Simulation summary

| Compound | Space group | Case | Functional | DOS within ~0.2 eV of E_F [states/eV per atom] |
|---|---|---|---|---|
| Au₃SbBi₂ | Cmcm | (100) surface, 20.4 Å thick layer | PBEsol | 0.447 |